Calculated properties

CaSrCl2F2 in P4/nmm
functional: r2SCAN
shear modulus G: 28 GPa
Young's modulus (Y): 73 GPa